Formula & Space group & Case & experiment & Method & Remark & Result \\
\hline
LiGaCl4 & C2/m & +1.5% uniaxial strain along [010] & - & PBE+D3(BJ) & - & total energy per atom referenced to zero strain 0.821 meV per atom; axial stress under uniaxial loading (tensile positive) 0.892 GPa \\
TaNb4C5 & R-3m, No. 166 & [11-20], [0001] shear strain component = +0.75% & - & DFT (PBE) & - & electronic density of states near the Fermi level (within about 0.2 eV) 0.386 states/eV per atom; total energy per atom referenced to zero strain 0.486 meV per atom; shearing stress 1.823 GPa \\
NiCuAl & P3m1, No. 156 & - & - & DFT (r2SCAN) & - & electronic density of states near the Fermi level (within about 0.2 eV) 0.503 states/eV per atom; mean carrier speed at the Fermi energy 5.150 10⁵ m/s \\
WMoO6 & P4cc & -2% biaxial strain in the (110) plane & - & revPBE & doubtful & hole effective mass (harmonic mean over directions) 1.777 m0 \\
Na2TiWO6 & R3, No. 146 & -1.5% strain along [11-20], no Poisson relaxation & - & SevenNet-l3i5 (machine-learned potential) & - & total energy per atom referenced to zero strain 1.814 meV per atom; axial stress under uniaxial loading (tensile positive) -3.402 GPa \\
CoNi3B2 & Fmm2 & - & - & DFT (PBEsol) & - & electronic density of states near the Fermi level (within about 0.2 eV) 0.732 states/eV per atom; spin polarization near E_F -15.37 %; maximum atom-resolved spin moment 0.663 μB \\
LaFeO3 & R-3c, No. 167 & R-3c before relaxation & LaFeO3 (orthorhombic perovskite, Pnma): ordered moment = 4.4 μB (for Fe, neutron diffraction) & DFT (PBE) & - & electronic density of states near the Fermi level (within about 0.2 eV) 0.473 states/eV per atom; spin polarization near E_F -60.66 %; maximum atom-resolved spin moment 2.953 μB \\
bilayer Ruddlesden-Popper Sr3Mo2O7 & - & - & - & DFT (PBEsol) & - & ΔH_f -2.59 eV atom⁻¹ \\
Nb2S5 & I4/mmm, No. 139 & - & - & SevenNet-l3i5 (machine-learned potential) & doubtful: it relaxed to a cell whose proportions differ from the given one's by over 8% & K_0 53 GPa \\
MoSSe & P63mc & - & - & PBE+D3(BJ) & - & elastic constant C33 68.04 GPa; elastic constant C44 22.41 GPa \\
KLaRu2O6 & I-42m, No. 121 & (001) in-plane biaxial strain of +1.5% & - & DFT (PBEsol) & doubtful & total energy per atom referenced to zero strain 0.682 meV per atom; mean in-plane stress σ_∥ (positive = tensile) 0.716 GPa \\
WRe3O12 & Pmm2, No. 25 & - & - & vdW-DF & doubtful & electronic density of states near the Fermi level (within about 0.4 eV) 0.361 states/eV per atom \\
V2CoNiSi8 & R3m, No. 160 & - & - & SevenNet-l3i5 (machine-learned potential) & - & K_0 169 GPa \\
HfTiCSi & Pmn21, No. 31 & - & - & DFT (PBE) & - & computed energy gap 0.00 eV \\
bcc In & - & - & In (face-centred tetragonal, I4/mmm): density = 7.3 g/cm³ (293 K) & DFT (r2SCAN) & - & mass density 7.156 g cm⁻³; mean nearest-neighbour (NN) spacing 3.259 angstrom; unit-cell edge length a 3.763 angstrom; In-site bond length averaged over the 8 nearest neighbours 3.259 angstrom \\
CuAu-ordered GaAlAs2 & - & (001) in-plane biaxial strain of +2% & - & DFT (PBEsol) & - & softest optical mode frequency at q = 0 (negative if unstable) 83.64 cm^-1 \\